| Compound | System | Method | Remark | Result |
|---|---|---|---|---|
| (101) face of α-cristobalite (SiO2) bearing 4.9 single silanols (≡Si–OH) per square nanometre | reaction O-SiH(NMe2)2* + NH2 → O-Si(NMe2)2* + NH3 (hydrogen abstraction by a radical; following O-H* + SiH(NMe2)3 → O-SiH(NMe2)2* + HNMe2; the grafted Si is bonded to one O of the surface), 1.63 nm² supercell | r2SCAN+rVV10 | - | highest occupied level of the slab (before the step, relative to vacuum) -5.45 eV; lowest unoccupied level of the slab (before the step, relative to vacuum) -1.02 eV; change in the cell's outward dipole (at the transition state, from the surface before the step) 0.39 e Å |
| hydrogen-terminated silicon (110) with one Si-H bond per top-layer atom | etch step (*Si)(*SiH)2SiH + H2O(g) + H2O(g) → (*Si)(*SiH)2Si(OH) + H2(g) + H2O(g) (H2O replacing H, with a second H2O as the proton's relay), 1.25 nm² surface cell | r2SCAN+rVV10 | its k-points omit Γ, so the gap may be too wide | highest occupied level of the slab (before the step, relative to vacuum) -5.31 eV; lowest unoccupied level of the slab (before the step, relative to vacuum) -3.23 eV; highest occupied level of the slab (after the step, with any gaseous product gone, relative to vacuum) -5.38 eV |